PBEsol on HSE06 geometries gives selenium incorporated on the carbon sublattice in 4H-carborundum [P6_3mc] (4H polytype, charge +1, spin 1/2, on the hexagonal site of C, about Cs symmetry, nucleus: Si with 4 C at 1.88 to 1.90 Å, 2.68 Å from the atom with the most spin) (remark: the isotropic part lacks core polarization) a ²⁹Si isotropic hyperfine coupling constant of 1.38 MHz and a b(²⁹Si) (A∥ = a + 2b) of -1.94 MHz.
PBEsol on HSE06 geometries predicts that a fluorine–tellurium defect pair (F_i–Te_Si) in elemental silicon (charge 0, spin 1/2, about C3v symmetry, nucleus: Si with 4 Si at 2.35 to 2.36 Å, 3.68 Å from the atom with the most spin, mean of 6 alike) (remark: the cell is far too small for this state; sensitive to the k-mesh; the isotropic part lacks core polarization) has a ²⁹Si isotropic hyperfine coupling constant of -11.0 MHz and a b(²⁹Si) (A∥ = a + 2b) of -0.47 MHz.